formula & functional & remark & result \\
\hline
InGaAs$_2$/amorphous Ti$_{0.8}$Al$_{0.2}$O$_{1.9}$ interface & r2SCAN with hybrid band edges & a learned potential made the glass; this method failed its lab check & electron barrier 1.65 eV; hole barrier 2.548 eV \\
film of rhombohedral B$_6$As(10$\bar{1}$1) on M'-GdTaO$_4$(010) & r2SCAN+rVV10 & - & work of separation 1.89 J/m²; shortest distance across 1.45 Å; interface dipole 1.52 eV \\
cubic Si(110) deposited on cubic Ca$_3$BiN(110) & r2SCAN+rVV10 with HSE06 band edges & - & valence offset (film less substrate) -0.97 eV; conduction offset (film less substrate) -0.56 eV \\
largely disordered HfMg/amorphous HfO$_2$ interface, with 7 interfacial O atoms per nm² & r²SCAN & a learned potential made the glass & work function of the parted electrode 3.731 eV \\
InP/In$_{0.875}$Al$_{0.125}$As$_{0.25}$P$_{0.75}$ heterostructure, coherently strained to (001)-oriented InP & HSE06 + spin-orbit coupling & - & electron barrier from the first layer into the second 0.049 eV; hole barrier from the first layer into the second -0.079 eV; computed first layer's gap 1.384 eV; computed second layer's gap 1.354 eV \\
Al$_x$Ga$_{1-x}$As (x = 0.3125)/In$_x$Ga$_{1-x}$P (x = 0.3125) heterostructure, coherently strained to (001)-oriented GaAs & HSE06 + spin-orbit coupling & - & electron barrier from the first layer into the second 0.007 eV; hole barrier from the first layer into the second 0.235 eV; computed first layer's gap 1.718 eV; computed second layer's gap 1.960 eV \\
crystalline W$_3$ZrN$_4$/amorphous ZrO$_2$ interface & r²SCAN & a learned potential made the glass; this method failed its lab check & effective work function 4.081 eV \\
R-3m RbLaS2(10-14) on Cmc21 Cs2S3(110) & r2SCAN+rVV10 & - & work of separation 0.26 J/m²; shortest distance across 3.08 Å; interface dipole 0.44 eV \\
tetragonal HfO$_2$(100) contacted by C15 YPt$_2$(100) & r2SCAN+rVV10 with HSE06 band edges & this method failed a lab check: a barrier's change between two metals on one substrate & electron barrier 2.25 eV; hole barrier 4.06 eV \\
film of fcc Au(111) on orthorhombic SrCaSn(001) & r2SCAN+rVV10 & - & shortest distance across 2.72 Å; interface dipole 2.58 eV \\
Pm-3m ScAl3(110) on P-1 HfZrO4(101) [baddeleyite (-101)] & r2SCAN+rVV10 & - & shortest distance across 1.86 Å; interface dipole 0.45 eV \\
film of orthorhombic ZnSiN$_2$(010) on cubic Sc$_4$C$_3$(100) & r2SCAN+rVV10 & - & work of separation 2.60 J/m²; shortest distance across 1.85 Å; interface dipole 1.13 eV \\